Calculated properties

formula & system & method & remark & result \\
\hline
the reaction MoOCl4* → MoOCl3* + Cl* on Mo(110) precovered with 10.7 Si per nm² & 1.12 nm² cell & harmonic transition-state theory on r2SCAN+rVV10//rev-vdW-DF2 & the same calculation in rev-vdW-DF2 missed its lab check on clean surfaces' barriers; may be too fast, as any rise to the separated fragments isn't counted & log10 of the reactive sticking coefficient at 300 °C 0.0 \\
N2H4* dissociation to NH2NH* and H* on the PhEt-covered Ru(0001) surface (1.3 PhEt/nm²) & 1.59 nm² cell, PhEt: ethylbenzene & harmonic transition-state theory on r2SCAN+rVV10//rev-vdW-DF2 & the same calculation in rev-vdW-DF2 missed its lab check on clean surfaces' barriers; any barrier to entering the layer is left out & log10 of the probability of reaction per impinging gas molecule at 300 °C, provided the layer does not block it 0.0 \\
the reaction Cu(hfac)2* → Cu(hfac)* + hfac* on Al-terminated θ-CuAl2(001) precovered with 0.5 hfac per nm² & 1.83 nm² cell, hfac: hexafluoroacetylacetonate & harmonic transition-state theory on optB88-vdW//rev-vdW-DF2 & the same calculation in rev-vdW-DF2 missed its lab check on clean surfaces' barriers; the surface itself rearranges; no saddle was found on the path; may be too fast, as any rise to the separated fragments isn't counted & log10 of the probability of reaction per impinging gas molecule at 300 °C, provided the layer does not block it 0.0 \\
dissociation of Si3H8* into SiH3SiH2SiH2* and H* on Si-terminated hexagonal MoSi2(10-11) & - & harmonic transition-state theory on RPBE//rev-vdW-DF2 & the saddle has no imaginary mode on a rigid slab; the saddle is mainly another motion than the bond's breaking & log10 of the reactive sticking coefficient at 300 °C -10.7 \\
reaction Ir(MeCp)(cod)* → Ir(cod)* + (MeCp)* on Ir(111) precovered with 0.6 (MeCp) per nm² & 1.61 nm² cell, cod: 1,5-cyclooctadiene & harmonic transition-state theory on rev-vdW-DF2 & this method missed its lab check on clean surfaces' barriers; any barrier to entering the layer is left out; the saddle is mainly another motion than the bond's breaking; may be too fast, as any rise to the separated fragments isn't counted & log10 of the probability of reaction per impinging gas molecule at 300 °C, provided the layer does not block it -3.2 \\
CH3OH(ads) → CH3O(ads) + H(ads) on Rh(111) at a CO precoverage of 6.0 nm⁻² & slab area 1.01 × 10⁻¹⁴ cm² per cell & harmonic transition-state theory on optB88-vdW//rev-vdW-DF2 & the same calculation in rev-vdW-DF2 missed its lab check on clean surfaces' barriers; any barrier to entering the layer is left out & log10 of the probability of reaction per impinging gas molecule at 300 °C, provided the layer does not block it -2.7 \\
N2H4* → NH2NH* + H* on Hf/N-terminated HfN(100) & - & harmonic transition-state theory on RPBE//rev-vdW-DF2 & the barrier may be too low, as DFT didn't follow the whole path & log10 of the reactive sticking coefficient at 300 °C -4.7 \\
the reaction cyclo[CH2CH2CH2CHCH]* → cyclo[CH2CH2CHCHCH]* + H* on Al-terminated Al3Ta(110) & - & harmonic transition-state theory on RPBE//rev-vdW-DF2 & - & log10 of the reactive sticking coefficient at 300 °C -16.5 \\